Simulation summary

At the HSE06 level, a neutral H interstitial defect in CaPt4Ge2 (space group P4_2/mnm) (pure-element reservoirs, 28-atom supercell) (remark: doubtful: it includes the strain energy of another functional's geometry) shows an E_form of 0.4 eV. According to B1WC, MgAg2SiS4 (space group Fmm2) has an E_onset (α = 10 μm⁻¹) of 4.066 eV, a 589 nm reflectivity of 16.72 %, a real part of the complex refractive index at 589 nm of 2.384, an Im(ñ) at 589 nm of 0.000, a real part of the complex refractive index at 193 nm of 2.458 and an Im(ñ) at 193 nm of 1.105. At the PBEsol level, Y5Mo2S12 (space group C2/m) shows a ΔH_f of -1.6 eV atom⁻¹. At the PBEsol level, ordered Hf0.5Zr0.5N (space group P-6m2) shows a lowest zone-centre optic mode frequency (negative when imaginary) of 158.5 cm-1. According to EAM (force field), TaW5Pt2 (space group P-4m2) has an arithmetic mean of the Voigt and Reuss shear moduli of 116.8 GPa, an E_Hill of 306.2 GPa, a maximum phonon frequency at Γ (simulation cell) of 273.1 cm-1, an energy of mixing ΔE_mix (reference states: W3Pt and Ta3Pt, both in space group Pm-3n) of -9.798 meV atom⁻¹, a Poisson's ratio (Voigt–Reuss–Hill average) of 0.311 and a longitudinal acoustic velocity (polycrystalline average) of 4.805 km s⁻¹. According to r2SCAN, Pt substituting for Au (next to 4 Al, 1 Au and 5 Mn) in Mn2Au3Al (space group P4mm) (1 in 12) has a substitutional energy of -1.1 eV. According to HSE06, NbAu2Ag (11-20) (space group R3m) (t_film = 7.3 Å) has a calculated band gap of 0.0 eV. According to r2SCAN, IrCo4Al5 (space group P4/mmm) has a near-Fermi-level density of states (DOS, window half-width ≈ 0.2 eV) of 0.404 states/eV per atom. According to r2SCAN, SrCd2Ge2 (space group I4/mmm) has a near-Fermi-level density of states (DOS, window half-width ≈ 0.4 eV) of 0.329 states/eV per atom. According to LDA, the (100) surface of CdSn4Se5 (space group I4/m) (9.3 Å film) has an EA of 4.1 eV. At the r2SCAN level, LiBa3SrBi3O12 (space group R-3m) shows a volume of 15 A^3/atom. According to r2SCAN, a Sc-on-Nb substitution (next to 4 Nb and 4 Ti) in TiNb3 (space group P4/mmm) (4.17% Sc substitution) has a lattice parameter a of 4.662 Å, a lattice parameter c of 3.289 Å, a ⟨d⟩ from the doped site to its 8 NNs of 2.943 Å and a relative change in volume per atom of 0.844 %. According to HLE16, a Ge-on-Sb substitution in double perovskite Ba2ScSbO6 (1 out of 4) (remark: doubtful) has a M_tot per cell of 1.001 μ_B. At the MS-B86bl level, K4Sc2In2PO7 (space group Cm) (close pair) (remark: doubtful: it includes the strain energy of another functional's geometry) shows a binding energy E_b of the defect pair (negative for attraction) of -2.179 eV. According to PBEsol, In4Ga2SbP5 (space group C2/m) has a near-Fermi-level density of states (DOS, window half-width ≈ 0.4 eV) of 0.438 states/eV per atom and an energy of mixing ΔE_mix (reference states: In2GaSb3 and In2GaP3, both in space group C2/m) of 9.689 meV atom⁻¹. According to mBEEF, NbS2 (space group R-3m) has a near-Fermi-level density of states (DOS, window half-width ≈ 0.4 eV) of 0.511 states/eV per atom. According to HSE06, Ni4CoAu2In3 (space group Pm) has a calculated band gap of 0.0 eV. At the PET-OMat-S (machine-learned potential) level, FeAsSb (space group P2/m) shows a volume of 18 A^3/atom. According to HSE12s, SrSnS2 (010) (space group P2_1/m) (t_film = 10.4 Å) (remark: doubtful: it includes the strain energy of another functional's geometry) has a specific surface energy of 0.6 J/m². At the PBEsol level, a neutral C vacancy defect (site 3 of 6) in Ta4NbV3C8 (space group Pmm2) (32 atoms/cell) shows a near-Fermi-level density of states (DOS, window half-width ≈ 0.4 eV) of 0.432 states/eV per atom. According to LDA, Re substituting for Al (site 2 of 3) in WAl5 (space group P6322) (10% Re) has a near-Fermi-level density of states (DOS, window half-width ≈ 0.4 eV) of 0.371 states/eV per atom. According to PBEsol, the (110) surface of LiMgN (space group F-43m) (8.8 Å film) has a valence band maximum below the vacuum level of 4.1 eV. At the PBEsol level, a Ta-on-Nb substitution in NbSn5 (space group Pmma) (1 out of 4) shows a near-Fermi-level density of states (DOS, window half-width ≈ 0.4 eV) of 0.481 states/eV per atom. At the LDA level, the (100) surface of Hf2Ni2Zn3 (space group C2/m) (12.3 Å film) shows a near-Fermi-level density of states (DOS, window half-width ≈ 0.2 eV) of 0.677 states/eV per atom.